Ga3InSe4 (space group P3m1, #156), +2% equibiaxial strain in (0001), other strain components zero / PBE+D3(BJ) (remark: doubtful: the gap is so narrow that the bands may be inverted) / m_e* 0.06 m₀
Zr2Si3O10 (space group C2, #5) / DFT (PBE) (remark: doubtful: it relaxed to a cell whose proportions differ from the given one's by over 8%) / m_e* 0.84 m₀
SnHfSr2O6 (space group I4/m, #87), -2% [110] uniaxial strain / DFT (r2SCAN) / m_e* 0.40 m₀
K2AgSb (space group Cmcm) / mBJ / m_e* 0.52 m₀